Computed values

With PBEsol on HSE06 geometries, we obtain for V_Ga–Ge_Ga in wurtzite GaN (space group P63mc, hexagonal) (charge 0, spin 1, about C1 symmetry, nucleus: Ga with 4 N at 1.93 to 1.96 Å, 3.33 Å from the atom with the most spin) (remark: the isotropic part lacks core polarization) a Fermi contact term for ⁶⁹Ga of -38.7 MHz and an anisotropic part (A∥ − a_iso)/2 of the ⁶⁹Ga hyperfine interaction of 0.69 MHz. With DD-PBE0 on HSE06 geometries, we obtain for V_Ga–Al_Ga in beta-Ga2O3 (space group C2/m, monoclinic) (charge -1, spin 1, on the Ga site with 4 O at a mean 1.84 Å and the Ga site with 4 O at a mean 1.84 Å, about C2h symmetry, nucleus: Ga with 6 O at 1.92 to 2.09 Å, 1.97 Å from the atom with the most spin, mean of 4 alike) (remark: the isotropic part lacks core polarization) a Fermi contact term for ⁶⁹Ga of -43.0 MHz and an anisotropic part (A∥ − a_iso)/2 of the ⁶⁹Ga hyperfine interaction of -0.23 MHz. With PBEsol on HSE06 geometries, we obtain for H_i–Li_Zn in monoclinic InGaZnO4 (space group P2/m, monoclinic) (Ga and Zn ordered in rows, charge +1, spin 1/2, about C1 symmetry, nucleus: Ga with 5 O at 1.85 to 2.11 Å, 1.97 Å from the atom with the most spin) (remark: the isotropic part lacks core polarization) a Fermi contact term for ⁶⁹Ga of -45.1 MHz and an anisotropic part (A∥ − a_iso)/2 of the ⁶⁹Ga hyperfine interaction of -0.65 MHz.